Computed values

LuTaO4 [Cmc21] / r2SCAN meta-GGA / m$_e$* 1.63 m0
Na2ZnSnSe4 [I-42m], at 4 GPa / r2SCAN meta-GGA / m$_e$* 0.43 m0
cesium lead indium chloride (CsPbInCl$_6$) [P312] / WC / m$_e$* 1.39 m0
InAlPSb [P3m1] / r2SCAN meta-GGA / m$_e$* 0.10 m0
Ca$_3$Ga$_3$Si$_2$SbO$_{14}$ [P321] / revTPSS / m$_e$* 0.42 m0
lanthanum gold selenide (LaAuSe$_2$) [Pnnm] / vdW-DF / m$_e$* 0.52 m0
BaCuSeF [P4/nmm] / HSE06 hybrid DFT / m$_e$* 0.41 m0
Sc2SSe2 [C2/m] / DFT (PBEsol) (remark: doubtful) / m$_e$* 0.36 m0
N$_2$SeS$_2$O$_2$ [C2/c] / r2SCAN+D3(BJ) / m$_e$* 2.73 m0
K2NiF4-type calcium orthogermanate, (001) biaxial strain, ε$_∥$ = +1.5%, ε$_⊥$ = 0 / HSE06 hybrid DFT / m$_e$* 0.40 m0
SrSiO3 [Pm-3m], -1.5% biaxial strain in the (001) plane, other dimensions held / r2SCAN meta-GGA / m$_e$* 0.35 m0
rhombohedral BiFeO3 [R3c], +5.4% shear strain between [1-100] and [11-20] / DFT (PBEsol) (remark: doubtful) / m$_e$* 3.89 m0
C$_7$H$_6$N$_4$S$_3$ [P$\bar{1}$] / rVV10 (remark: doubtful: the cell isn't fully relaxed) / m$_e$* 2.47 m0
LaBi$_2$O$_4$Cl [P4/mmm], (001) plane strained biaxially by -0.5% / vdW-DF-C09 / m$_e$* 0.27 m0
calcium lead telluride (CaPb$_2$Te$_3$) [Immm] / DFT-LDA / m$_e$* 0.16 m0
C$_{10}$H$_{12}$N$_2$O$_8$S$_2$ [P$\bar{1}$], (001) plane strained biaxially by -1% / rVV10 (remark: doubtful) / m$_e$* 4.28 m0
CaIn2O4 [I4/mmm] / rev-vdW-DF2 / m$_e$* 0.19 m0
barium calcium tin oxide (BaCaSn$_2$O$_6$) [Amm2] / r2SCAN meta-GGA / m$_e$* 0.22 m0
In$_2$Si$_2$O$_7$ (indium disilicate) [P2$_1$/m], lattice parameters set to Y$_2$Si$_2$O$_7$ values / mBJ / m$_e$* 0.44 m0
NaBaAgGeS4 [I-4], on the lattice of NaBaAgSnS4 / SCAN+rVV10 / m$_e$* 0.31 m0
silver gold cadmium oxide (Ag$_3$AuCd$_2$O$_8$) [P$\bar{1}$], (010) plane strained biaxially by -1.2% / DFT (PBEsol) / m$_e$* 3.41 m0
calcium niobium bismuth oxide (Ca$_2$NbBiO$_6$) [R3] / r2SCAN meta-GGA / m$_e$* 1.60 m0
BaTa$_2$Se$_2$S$_4$ [Cm], at 2 GPa / MS-B86bl / m$_e$* 1.13 m0
orthorhombic tridymite (silica) [C222$_1$], ε = +2% along [100], all other strain components zero / DFT (PBEsol) / m$_e$* 0.56 m0 [observed: SiO2 (amorphous): electron mass = 0.5 m_e (film, tunnelling effective mass, thermally grown thin oxide, Fowler-Nordheim tunnelling)]
ZnHgSSe [P3m1], (10$\bar{1}$0) plane strained biaxially by -1.5% / TASK / m$_e$* 0.13 m0
wurtzite BeO [P63mc], -2.4% uniaxial strain along [1-100] / r2SCAN+rVV10 / m$_e$* 0.59 m0
TiCl$_2$ (titanium dichloride) [Fmm2] / r2SCAN+D3(BJ) (remark: doubtful) / m$_e$* 1.15 m0
LaAlP$_2$O$_6$ [R$\bar{3}$m], at 10 GPa / r2SCAN meta-GGA (remark: doubtful) / m$_e$* 4.07 m0
PbTaNbV$_2$O$_{11}$ [R3m], (0001) plane strained biaxially by -1% / r2SCAN meta-GGA / m$_e$* 0.93 m0
ordered Hf$_{0.5}$Zr$_{0.5}$O$_2$ [P4/nmm] / r2SCAN meta-GGA / m$_e$* 0.98 m0
PSF$_3$ (thiophosphoryl fluoride) [Pmn2$_1$], at 8 GPa / rev-vdW-DF2 / m$_e$* 0.65 m0
α-carbon tetrafluoride [C2/c], at 8 GPa / HSE06+D3 / m$_e$* 0.63 m0